formula; case; theory; remark; reaction energy (from the separated reactants to the adsorbed products) [eV]; reaction energy (from the separated reactants to the separated products) [eV]
amorphous HfO2 film surface with an areal OH density of 6.7/nm²; "reaction O-H* + Hf(NMe2)4 → O-Hf(NMe2)3* + HNMe2 (Hf(NMe2)4 = tetrakis(dimethylamido)hafnium) at a full inhibitor layer of (dimethylamino)dimethyl(3,3,3-trifluoropropyl)silane (bound by SiMe2(C2H4CF3)(NMe2) + H* → SiC5H10F3* + C2H7N; 1.7 per nm²), 1.19 nm² supercell"; ωB97M-V//r2SCAN+rVV10; "not checked against measurements; a surface atom is drawn up, over an unknown barrier; one patch of a glass that a learned potential made"; -0.91; -0.33